First-principles data

r2SCAN run on chlorine at the Σ9 (114)[1-10] symmetric tilt grain boundary in bcc tungsten, energetically preferred site, 0.85 nm² of boundary area per solute atom finished: closest Cl-W separation at the solute atom = 2.34 Å, q_Bader of the Cl solute = -0.94 e, Voronoi volume of the Cl solute = 14.9 Å^3